Computed values

an As vacancy near the interface of Al2O3 on As-terminated In0.5Ga0.5As(001), 6.8 Å into the In0.5Ga0.5As from interface 1, the upper As-terminated (001) face of In0.5Ga0.5As against Al2O3, at a site bonded to 2 Ga + 2 In
functional: HSE06 hybrid DFT
remark: one site in one model; one charge is only metastable; this method missed its lab check
thermodynamic charge transition level ε(+1/-1) referenced to the In0.5Ga0.5As valence band maximum: 0.72 eV
(+1/-1) charge transition level below the CBM of In0.5Ga0.5As: -0.20 eV
trap energy ET − EV for the +1/-1 transition, with respect to the a-Al2O3 valence band: 4.78 eV
CTL (+1/-1) depth below the a-Al2O3 CBM: 0.65 eV
thermodynamic charge transition level ε(0/-1) referenced to the In0.5Ga0.5As valence band maximum: 0.68 eV
(0/-1) charge transition level below the CBM of In0.5Ga0.5As: -0.16 eV